Calculations on the reaction SiH2I2* → SiH2I* + I* on Si-terminated NbSi2(10-12) precovered with 13.7 Si per nm² (1.53 nm² cell) with r2SCAN+rVV10//rev-vdW-DF2 (remark: the same calculation in rev-vdW-DF2 missed its lab check on clean surfaces' barriers; the surface itself rearranges; the layer has a lower arrangement that the search missed) yield a reverse barrier height, E_b,rev, from products at infinite separation on the surface of 1.56 eV.

Calculations on the reaction Si3H8* → SiH3SiH2* + SiH3* on Ni/Si-terminated NiSi(111) precovered with 1.9 dmap per nm² (1.54 nm² cell, dmap: 1-dimethylamino-2-propoxide) with RPBE//rev-vdW-DF2 (remark: the layer has a lower arrangement that the search missed; getting through the layer probably has a higher barrier; only an estimate, as no saddle converged) yield a reverse barrier height, E_b,rev, from products at infinite separation on the surface of 2.22 eV and an energy of the activated complex relative to the reactant in the gas phase of 1.66 eV.

Calculations on CH3OH* → CH3* + OH* on CO-precovered Rh(211) (9.4 CO/nm²) (surface cell area 1.07 nm²) with r2SCAN+rVV10//rev-vdW-DF2 (remark: the same calculation in rev-vdW-DF2 missed its lab check on clean surfaces' barriers; the layer rearranges into a higher form than its reference, and a lower one may exist; the slab's lower magnetic state isn't used) yield a reverse barrier height, E_b,rev, from products at infinite separation on the surface of 1.71 eV.

With r2SCAN+rVV10//rev-vdW-DF2, we obtain for the fragmentation of surface-bound Si3H8 into SiH3SiH2 and SiH3 adsorbates on Si-terminated CoSi2(111) after preadsorption of 5.4 × 10¹⁴ Co atoms/cm² (surface cell area 1.12 nm²) (remark: the same calculation in rev-vdW-DF2 missed its lab check on clean surfaces' barriers; may include the slab's own magnetism; the program warned about an electronic state; the path may rise further; only an estimate, as no saddle converged) a reverse barrier height, E_b,rev, from products at infinite separation on the surface of 3.05 eV.

With optB88-vdW//rev-vdW-DF2, we obtain for the reaction HI* → H* + I* on Ru(0001) precovered with 1.3 dmpd per nm² (1.59 nm² cell, dmpd: 2,4-dimethylpentadienyl) (remark: the same calculation in rev-vdW-DF2 missed its lab check on clean surfaces' barriers; the saddle is mainly another motion than the bond's breaking) a reverse barrier height, E_b,rev, from products at infinite separation on the surface of 2.43 eV.

With optB88-vdW//rev-vdW-DF2, we obtain for SiH3Cl* scission to SiH2Cl* + H* on Si-terminated RhSi (011) (MnP structure type, axis convention b < a < c) precovered by 8.8 Cl nm⁻² (surface cell area 1.58 nm²) (remark: the same calculation in rev-vdW-DF2 missed its lab check on clean surfaces' barriers; the layer rearranges into a higher form than its reference, and a lower one may exist; an adsorbed state may be short-lived) a reverse barrier height, E_b,rev, from products at infinite separation on the surface of 1.19 eV.

With RPBE//rev-vdW-DF2, we obtain for the splitting of surface-bound SiH2I2 into surface-bound SiH2I and I on the Co/Si-terminated (100) face of CoSi already carrying 13.7 adsorbed silicon atoms per square nanometer (surface cell area 1.17 nm²) a reverse barrier height, E_b,rev, from products at infinite separation on the surface of 2.05 eV and an energy of the activated complex relative to the reactant in the gas phase of 0.81 eV.

With optB88-vdW//rev-vdW-DF2, we obtain for the reaction SiH3CH3* → CH3* + SiH3* on Ni-terminated δ-Ni2Si(100) (axes b < a < c) precovered with 2.9 PF3 per nm² (surface cell area 1.05 nm²) (remark: the same calculation in rev-vdW-DF2 missed its lab check on clean surfaces' barriers; the layer rearranges into a higher form than its reference, and a lower one may exist; the barrier may be too high, as the path starts above the reactants' lowest state) a reverse barrier height, E_b,rev, from products at infinite separation on the surface of 1.17 eV.

Calculations on the reaction N2H4* → 2 NH2* on Ir(211) precovered with 9.1 NH per nm² (1.09 nm² cell) with optB88-vdW//rev-vdW-DF2 (remark: the same calculation in rev-vdW-DF2 missed its lab check on clean surfaces' barriers; the layer rearranges into a higher form than its reference, and a lower one may exist; the barrier may be too high, as the path starts above the reactants' lowest state; the saddle has no imaginary mode on a rigid slab; the barrier may be too low, as DFT didn't follow the whole path) yield a reverse barrier height, E_b,rev, from products at infinite separation on the surface of 1.89 eV.

With RPBE//rev-vdW-DF2, we obtain for SiH4* decomposition to SiH3* and H* on the (321) face of molybdenum carrying 1.8 acetylacetonate groups per square nanometer (1.67 nm² cell, acac: acetylacetonate) (remark: the layer has a lower arrangement that the search missed) a reverse barrier height, E_b,rev, from products at infinite separation on the surface of 1.62 eV and an energy of the activated complex relative to the reactant in the gas phase of -0.71 eV.

Calculations on dissociation of adsorbed Si2H6 into 2 SiH3* on Si-terminated tetragonal WSi2(112) precovered with 18.5 W atoms nm⁻² (surface cell area 1.24 nm²) with optB88-vdW//rev-vdW-DF2 (remark: the same calculation in rev-vdW-DF2 missed its lab check on clean surfaces' barriers; an adsorbed state may be short-lived; the layer is metastable; only an estimate, as no saddle converged; a reactant or product has no intact minimum) yield a reverse barrier height, E_b,rev, from products at infinite separation on the surface of 1.65 eV.